Calculated properties

BaFeS2O8 (P-3) by r²SCAN -> a-axis length 5.059 angstrom, cell parameter along the c axis 7.434 angstrom